{"formula": "Zr2RuSi2", "sg": "Immm", "case": "+1% uniaxial strain along [001]", "xc": "DFT-r2SCAN", "remark": "without LO-TO splitting", "maximum zone-center phonon frequency (no LO-TO splitting) [1/cm]": 434}
{"formula": "Hf2ZnN", "sg": "P6_3/mmc", "xc": "AM05", "remark": "without LO-TO splitting", "maximum zone-center phonon frequency (no LO-TO splitting) [1/cm]": 557}
{"formula": "Cu2ZrP2", "sg": "P-3m1", "case": "uniaxial [0001] strain of +1.5%", "xc": "PET-OMat-S (machine-learned potential)", "remark": "without LO-TO splitting", "maximum zone-center phonon frequency (no LO-TO splitting) [1/cm]": 322}
{"formula": "indium monobromide", "sg": "Fm-3m", "xc": "DFT-PBEsol", "remark": "without LO-TO splitting", "maximum zone-center phonon frequency (no LO-TO splitting) [1/cm]": 58}